{"compound": "InGaZnO4 in the amorphous phase", "system": "metal with a share of the trapped electrons at interstitial H (charge -1; with two electrons trapped on metals)", "method": "r2SCAN ΔSCF", "remark": "not checked against measurements; a learned potential made the glass; without the cell's charged background, about 0.2 eV higher per unit of positive charge; some sites may ionize in a larger cell; some sites aren't minima in HSE06; most sites include a lasting rearrangement of the glass; most sites are probably less stable than at charge +1", "average In 3d chemical shift for indium bonded to 5 O (14 sites, relative to the mean indium binding energy in the defect-free film) [eV]": -0.46, "Zn 2p core-level shift (CLS) averaged over 23 Zn sites and referenced to the mean Zn binding energy in the defect-free film [eV]": -0.12, "Zn 2p binding energy minus its mean value in the defect-free film (minimum over 23 Zn sites) [eV]": -0.87, "highest Zn 2p core-level shift among 23 Zn sites, relative to the mean Zn 2p binding energy of the defect-free film [eV]": 0.27, "average Zn 2p chemical shift for zinc bonded to 3 O (19 sites, relative to the mean zinc binding energy in the defect-free film) [eV]": -0.16, "average Zn 2p chemical shift for zinc bonded to 4 O (3 sites, relative to the mean zinc binding energy in the defect-free film) [eV]": 0.03}
{"compound": "bixbyite indium oxide", "space_group": "Ia-3, #206", "system": "Si_In center, charge +1, on the In site with 6 O at 2.18 Å, atom: In with 6 O at 2.11 to 2.31 Å, 3.3 Å from the defect", "method": "r2SCAN ΔSCF", "remark": "such values missed their lab check, which had only other elements", "In 3d binding energy shift with respect to the corresponding site in the pristine bulk [eV]": 0.45, "In 3d XPS chemical shift vs. the mean of all indium sites in the defect-free crystal [eV]": 0.47, "In 3d initial-state CLS vs. the equivalent site in defect-free bulk [eV]": 0.47, "final-state contribution to the In 3d core-level shift relative to the same site in the perfect crystal [eV]": -0.02}
{"compound": "amorphous In-Ga-Zn oxide (In:Ga:Zn = 10:1:1)", "system": "In atom (neighbours O at 2.14, 2.19, 2.19, 2.21 and 2.28 Å; H at 1.82 Å; nearest metal Ga at 3.12 Å; 1.82 Å from the defect) at interstitial H (charge -1; as H on metal; nearest metals In at 1.8 Å, In at 2.1 Å, In at 2.9 Å, In at 2.9 Å and In at 3.2 Å)", "method": "LAK ΔSCF on r2SCAN geometries", "remark": "not checked against measurements; a learned potential made the glass; usually not the lowest form at this charge; without the cell's charged background, about 0.2 eV higher per unit of positive charge", "ΔBE(In 3d) relative to the In mean in the defect-free film [eV]": -0.16}